Computed values

| compound | system | theory | remark | result |
|---|---|---|---|---|
| a free-standing (101) film of 6 cation layers cut from tetragonal (P42/nmc) HfO2 | indexed on a 3.6 × 3.6 × 5.2 Å cell, bare, doped with 1 La for Hf and 1 interstitial H per 45 Å² cell, dopants in the middle layers | one-shot HSE06 on r²SCAN+rVV10 orbitals and geometries | not checked against measurements; the doped film is only metastable | dopant solution energy (H2O and hexagonal La2O3 consumed, monoclinic HfO2 formed) 0.681 eV per La |
| a free-standing (-111) film of 6 cation layers cut from monoclinic (P21/c) Hf0.5Zr0.5O2 | Hf and Zr in alternate planes, bare, doped with 2 La for Hf and 1 O vacancy per 44 Å² cell, dopants in the second cation layer | r²SCAN+rVV10 | not checked against measurements; includes a move of the O vacancy to the surface | ΔE_sol(La) (hex. La2O3 in, monoclinic HfO2 out) 0.634 eV per La; Δ(E_vac,near − E_vac,far) on doping (faces near to and far from the dopants) -0.03 eV |